Simulation summary

LaNi [Cmcm], (001) biaxial strain, ε = +1%
functional: PBEsol
DOS within ~0.2 eV of EF: 0.850 states/eV per atom
⟨vF⟩: 3.898 10⁵ m/s
strain energy per atom: 0.740 meV atom⁻¹
average in-plane stress (σxx + σyy)/2 (tensile > 0): 0.530 GPa

TaCo [P4/mmm]
functional: HSE12s
remark: doubtful: a missing or small moment may come from starting with too little spin, or none
DOS within ~0.2 eV of EF: 0.771 states/eV per atom
⟨vF⟩: 5.481 10⁵ m/s

Cu4Si [I4/m], +0.5% uniaxial strain along [110]
functional: LDA
DOS within ~0.2 eV of EF: 0.254 states/eV per atom

TaW7 [C2/m]
functional: AM05
DOS within ~0.2 eV of EF: 0.382 states/eV per atom

A15 V3Pt, -3% [111] uniaxial strain, lateral dimensions fixed
functional: MS1
DOS within ~0.2 eV of EF: 1.263 states/eV per atom

Cr2Ir3Cu [P4/mmm]
functional: rMGGAC
DOS within ~0.2 eV of EF: 0.893 states/eV per atom

SrCaPt4Sb4 [P4mm]
functional: HSE06
DOS within ~0.2 eV of EF: 0.392 states/eV per atom

Mg4Pd3In [P4/mmm], +2.4% [001] uniaxial strain, lateral dimensions fixed
functional: PBEsol
DOS within ~0.2 eV of EF: 0.331 states/eV per atom
applied uniaxial stress (σ > 0 for tension): 1.949 GPa